DFT results

| compound | symmetry | system | theory | remark | result | measured |
|---|---|---|---|---|---|---|
| Ge3Si | P-6m2 | -3% uniaxial strain along [0001] | LDA | - | volume per atom 21.4 A^3/atom | - |
| PbO | - | sheet, +0.5% uniaxial strain along a shortest lattice vector | rev-vdW-DF2 | - | ionization potential 4.73 eV | - |
| Si₃GeP₄SeO | P1 | - | MACE-MPA-0 (machine-learned potential) | - | volume per atom 20.3 A^3/atom | - |
| 4H-SiC | P63mc | -1% biaxial strain in the (0001) plane | PBE | - | electron band mass 0.35 m0 | unstrained SiC (4H, P63mc): electron mass = 0.36 m_e (conductivity) |
| metallic silver (Ag) | C2/m | (001) in-plane biaxial strain of -2.4% | SCC-DFTB (tight binding) | - | electronic DOS in a window of about ±0.2 eV centered on the Fermi energy 0.338 states/eV per atom; mean carrier speed at the Fermi energy 11.72 10⁵ m/s; E(ε) − E(0) 3.649 meV per atom; avg. in-plane stress (+ = tension) -1.206 GPa | - |
| Pb2SnGe | P-4m2 | -2% uniaxial strain along [110] | LAK | - | volume per atom 38.2 A^3/atom | - |
| TaW2 | Fmmm | - | SevenNet-0 (machine-learned potential) | - | volume per atom 16.8 A^3/atom | - |
| Ni₄SiGe₃ | Pm | (100) in-plane biaxial strain of -2.4% | r2SCAN | doubtful | E(ε) − E(0) 11.14 meV per atom | - |
| InTaO₂ | P6̄m2 | - | PW91 | doubtful | mean carrier speed at the Fermi energy 4.795 10⁵ m/s | - |
| InSc₂YN₄ | P2/m | [001] axis strained uniaxially by -0.5% | PBE | - | lowest optical phonon frequency at Γ (imaginary shown as negative) 108.4 cm-1 | - |
| TiBiFe2O6 | R3 | - | PET-OMat-S (machine-learned potential) | - | compression modulus 139 GPa | - |
| orthorhombic germanium(II) telluride | - | - | PET-OMat-S (machine-learned potential) | doubtful: it includes the strain energy of another functional's geometry | E_form -0.08 eV per atom | GeTe (R3m): formation enthalpy = -7.8 kcal/mol (298 K) |
| NiPdIr₂Si₄ | Pm | - | MACE-MPA-0 (machine-learned potential) | - | lowest optical phonon frequency at Γ (imaginary shown as negative) 79.33 cm-1 | - |
| GeSi3O8 | P3 | at 6 GPa | r²SCAN+D3(BJ) | - | electron band mass 0.59 m0 | - |
| zinc silicon nitride (ZnSiN₂) | R3̄m | - | HSE06@PBE | - | theoretical E_gap 3.61 eV | - |
| In3Ga | Cmmm | -4.5% biaxial strain in the (100) plane | PET-OMat-S (machine-learned potential) | - | volume per atom 24.9 A^3/atom | - |
| RhCoNi2 | C2/m | - | SevenNet-l3i5 (machine-learned potential) | - | volume per atom 11.7 A^3/atom | - |
| ZrRbCsF₆ | P3m1 | - | PBE0 | - | theoretical E_gap 10.03 eV | - |
| carbon (C) | - | nanosheet, uniaxially strained by -3% along a shortest lattice vector | LDA | - | lowest optical phonon frequency at Γ (imaginary shown as negative) 889.2 cm-1 | - |
| Ni₂MnSi | Pm3̄m | - | LDA | not the ground state | magnetization M 0.94 μ_B/atom | - |
| Ge3Si3N8 | R3 | +0.5% biaxial strain in the (0001) plane | MACE-MPA-0 (machine-learned potential) | - | volume per atom 10.8 A^3/atom | - |
| Mo₂ZrHfN₄ | P6̄m2 | (0001) in-plane biaxial strain of +2% | PBE | - | strain perpendicular to the (0001) plane -1.052 % | - |
| wurtzite AlN | P63mc | +2.4% shear strain between [0001] and [11-20] | GW (G0W0 from PBE) | - | theoretical E_gap 5.84 eV | unstrained AlN (2H wurtzite, P63mc): band gap = 6.3 eV (direct) |
| Ag₂TaTi | P2/m | - | r²SCAN+rVV10 | - | volume per atom 17.0 A^3/atom | - |